Computed values

ordered Mg₀.₂₅Cd₀.₇₅Se (space group P4̄3m), gap: HSE06, wavelength: 589, thickness: 500 by r2SCAN+rVV10 with independent particles and HSE06's gap, at long wavelengths => static refractive index in the independent-particle approximation 2.37, long-wavelength birefringence in the independent-particle approximation 0.000
ThOs₄B₄ (space group P4₂/n), temperature: 300 by scattering in proportion to the density of states in r2SCAN with spin-orbit coupling => Seebeck coefficient S at 300 K and zero doping for a scattering rate proportional to the density of states 50 uV/K
Ti₃WRh₂ (space group P3̄m1) by r2SCAN => E_form -0.61 eV atom⁻¹
Zn₃SeS₂ (space group P3m1) by r2SCAN => crystal density 4.56 g/cc, formation energy with respect to competing phases 11 meV atom⁻¹, atomization energy per atom 3.06 eV atom⁻¹
Ag2MgSiS4 (space group I-42m), neutral S vacancy, S-rich by r2SCAN+rVV10 => energy of formation 2.59 eV
Ti₂NbZn(111) surface (space group Fm3̄m) by r2SCAN => E_surf 2.00 J/m2
Ni₂HfSb (space group P6₃/mmc) by r2SCAN => volume 15.6 Å3/atom
CdAl₄Sb₄S (space group R3m) by r2SCAN => K_0 55 GPa
VSi₁₅N₃₂ (space group R3̄) by r2SCAN => shear modulus 341 GPa, Young modulus 769 GPa
Bi₄GeSe₇ (space group P3̄m1), point defect Niᵢ by r2SCAN+rVV10, against HSE06's band edges => defect donor level below the conduction band edge 0.24 eV, deepest defect transition level, from the nearer of the VBM and CBM 0.24 eV
Bi₇RhBr₈ (space group P2₁/c) by r2SCAN+rVV10 => magnetic moment per atom 0.00 μB per atom
MgHgTe2 (space group I-42d) by r2SCAN => crystal density 5.75 g/cc, formation energy with respect to competing phases 14 meV atom⁻¹, atomization energy per atom 2.29 eV atom⁻¹
La₂Pd₆P₃ (space group P6̄2m) by PBEsol => crystal density 8.67 g/cc, formation energy with respect to competing phases 28 meV atom⁻¹, density of states at the Fermi level 0.38 per eV per atom
Y8TiN6 (space group R-3) by r2SCAN+rVV10 => E_form -1.51 eV atom⁻¹
Ga₄Al₂O₉ (space group C2/m) by r2SCAN => shear modulus 90 GPa, Young modulus 233 GPa
Sc₅ZrCo₄ (space group P4/mmm) by r2SCAN => maximum local magnetic moment 1.42 Bohr magnetons, magnetic polarization J 0.20 T, abs((N_↑ − N_↓)/(N_↑ + N_↓)) at E_F 63 %, energy by which FM order is favored over the best competing order 34 meV per magnetic atom
Ta4W3 (space group I4/mmm), (110) surface by r2SCAN => E_surf 2.96 J/m2
ScHf₆N (space group C2/c) by r2SCAN+rVV10 => magnetic moment per atom 0.00 μB per atom
TiAuAl (space group P63/mmc) by a learned potential, on slabs that it relaxed and DFT didn't => ⟨γ⟩_Wulff (MLIP-relaxed slabs, not DFT-relaxed) 1.90 J/m2, fractional contribution of the dominant facet family to the Wulff surface area, using MLFF-relaxed rather than DFT-relaxed slabs 46.8 %, flatness of the Wulff construction from slabs optimized with a machine-learned interatomic potential and not with DFT 1.21, elongation of the Wulff polyhedron based on surface slabs relaxed by a machine-learned force field instead of DFT 1, Wulff shape sphericity (MLIP-relaxed slabs, no DFT relaxation) 0.96
NaZnAs (space group P4/nmm) by HSE06 => E_form -0.51 eV atom⁻¹
fresnoite-type Rb₂V₃O₈ by a learned potential, on slabs that it relaxed and DFT didn't => ⟨γ⟩_Wulff (MLIP-relaxed slabs, not DFT-relaxed) 0.60 J/m2, fractional contribution of the dominant facet family to the Wulff surface area, using MLFF-relaxed rather than DFT-relaxed slabs 60 %, flatness of the Wulff construction from slabs optimized with a machine-learned interatomic potential and not with DFT 1.47, elongation of the Wulff polyhedron based on surface slabs relaxed by a machine-learned force field instead of DFT 1, Wulff shape sphericity (MLIP-relaxed slabs, no DFT relaxation) 0.90
holmium oxyfluoride (HoOF) (space group R3̄m) by vdW-DF3-opt2 (remark: 4f moments left out) => magnetic moment per atom 0.00 μB per atom
NbCoRu (space group I4mm) by r2SCAN => shear modulus 93 GPa, Young modulus 244 GPa
Ag₂HgSe₂ (space group C2/m) by r2SCAN => magnetic moment per atom 0.00 μB per atom